## rhombohedral Hf$_2$GaC in R-3m
r²SCAN results
mean density of states in a window of roughly ±0.2 eV centred on E$_F$: 0.258 states/eV per atom
average v$_F$: 6.953 10⁵ m/s

## tetragonal Mg$_2$TiAu$_3$ in P4/mmm, (110) slab, film 8.9 angstroms in thickness
mBEEF results
mean density of states in a window of roughly ±0.2 eV centred on E$_F$: 0.519 states/eV per atom
maximum local spin moment: 1.294 μ_B

## hexagonal VGaO$_3$ in P6$_3$/mmc, (10-10) slab, film 5.5 angstroms in thickness
r²SCAN results
mean density of states in a window of roughly ±0.2 eV centred on E$_F$: 0.228 states/eV per atom
spin polarization near E$_F$: 100 %
maximum local spin moment: 1.623 μ_B

## tetragonal NpPd$_2$Ge$_2$ in I4/mmm, (100) slab, film 4.1 angstroms in thickness
HSE results
mean density of states in a window of roughly ±0.2 eV centred on E$_F$: 0.534 states/eV per atom
spin polarization near E$_F$: 9.83 %

## orthorhombic AuAg$_4$In in Cmmm, (100) slab, film 4.1 angstroms in thickness
BEEF-vdW results
remark: doubtful
mean density of states in a window of roughly ±0.2 eV centred on E$_F$: 0.428 states/eV per atom

## tetragonal BaMg$_2$PtAu in I4mm, (100) slab, film 4.4 angstroms in thickness
r²SCAN+D3(BJ) results
remark: doubtful
mean density of states in a window of roughly ±0.2 eV centred on E$_F$: 0.629 states/eV per atom

## orthorhombic VCoNi$_2$Si$_5$ in Imm2, (100) slab, film 7.6 angstroms in thickness
HSE results
mean density of states in a window of roughly ±0.2 eV centred on E$_F$: 0.286 states/eV per atom

## Ta2W3 in R-3m, (11-20) surface, 9.0 Å film
GGA-PBEsol results
mean density of states in a window of roughly ±0.2 eV centred on E$_F$: 0.711 states/eV per atom

## tetragonal LaNi$_2$GeSb in P4/nmm, (110) slab, film 8.6 angstroms in thickness
TM results
mean density of states in a window of roughly ±0.2 eV centred on E$_F$: 0.701 states/eV per atom

## tetragonal La$_5$P$_4$S in I4/mmm, (001) slab, film 14.9 angstroms in thickness
r²SCAN results
mean density of states in a window of roughly ±0.2 eV centred on E$_F$: 0.218 states/eV per atom

## NiCuTe, (001) film, about 12 Å thick (on the ordered crystal's own axes)
r²SCAN results
mean density of states in a window of roughly ±0.2 eV centred on E$_F$: 0.606 states/eV per atom

## orthorhombic Mg$_2$Y$_3$Au$_3$In in Amm2, (010) slab, film 13.0 angstroms in thickness
r²SCAN results
mean density of states in a window of roughly ±0.2 eV centred on E$_F$: 0.838 states/eV per atom

## orthorhombic CrRh$_2$ in Cmcm
r²SCAN-L results
mean density of states in a window of roughly ±0.2 eV centred on E$_F$: 0.917 states/eV per atom

## tetragonal VSn$_2$ in I4/mcm
GGA-PBEsol results
mean density of states in a window of roughly ±0.2 eV centred on E$_F$: 0.750 states/eV per atom

## trigonal NbSn$_2$S$_6$ in P-31m, 2D slab, number of layers: 2
LDA results
mean density of states in a window of roughly ±0.2 eV centred on E$_F$: 0.206 states/eV per atom

## Y3ScAg2 in P4/mmm, (101) surface, 10.2 Å film
r²SCAN results
mean density of states in a window of roughly ±0.2 eV centred on E$_F$: 1.064 states/eV per atom

## orthorhombic Y$_3$CTe in Cmcm, (110) slab, film 14.6 angstroms in thickness
SOGGA results
mean density of states in a window of roughly ±0.2 eV centred on E$_F$: 0.857 states/eV per atom

## orthorhombic MgZrRh in Pnma, (100) slab, film 11.1 angstroms in thickness
GGA-PBEsol results
mean density of states in a window of roughly ±0.2 eV centred on E$_F$: 0.644 states/eV per atom

## cubic SrTl$_3$ in Pm-3m
optB88-vdW results
mean density of states in a window of roughly ±0.2 eV centred on E$_F$: 0.634 states/eV per atom
average v$_F$: 8.160 10⁵ m/s

## tetragonal AgAl in P4/mmm, (100) slab, film 12.8 angstroms in thickness
HSE results
mean density of states in a window of roughly ±0.2 eV centred on E$_F$: 0.314 states/eV per atom

## Ti5MoRu4 in P4/mmm, (101) surface, 12.0 Å film
GGA-PBEsol results
mean density of states in a window of roughly ±0.2 eV centred on E$_F$: 0.626 states/eV per atom

## hexagonal ZrCrGe in P-62m, (10-10) slab, film 5.8 angstroms in thickness
HSE results
mean density of states in a window of roughly ±0.2 eV centred on E$_F$: 0.419 states/eV per atom
spin polarization near E$_F$: -21.09 %
maximum local spin moment: 3.632 μ_B

## trigonal CoNi$_2$ in P-3m1, (0001) slab, film 6.0 angstroms in thickness
WC results
mean density of states in a window of roughly ±0.2 eV centred on E$_F$: 1.373 states/eV per atom
spin polarization near E$_F$: -78.12 %
maximum local spin moment: 1.722 μ_B

## Fe2PtPdNi2 in P4/mmm
PBEsol+SOC results
mean density of states in a window of roughly ±0.2 eV centred on E$_F$: 1.144 states/eV per atom
maximum local spin moment: 2.826 μ_B
maximum magnitude of the site-projected orbital moment: 0.063 μ_B